{"compound": "Mg3CrN4", "space_group": "Pmn2_1", "method": "HSE", "calculated direct band gap [eV]": 3.06}
{"compound": "MoRuGe", "space_group": "Pnma", "method": "r²SCAN", "volume per atom [A^3/atom]": 14.8}